First-principles data

crystal; space group; system; theory; third-order force as a percentage of the second-order force for classical thermal displacements; four-phonon percentage of the total scattering rate of heat-carrying phonons; percentage contribution of tunneling to thermal conductivity
Sr3Ni2O5; #71; at 300 kelvin; r2SCAN+U; 17; 8; 5
perovskite SrIrO3; Pnma; at 300 K; r2SCAN; 19; 12; 13
4H-barium manganite; -; at 300 kelvin; r2SCAN+U; 15; 5; 6
Mg2MoO4(SeO3); #4; at 300 kelvin; r2SCAN; 15; 15; 20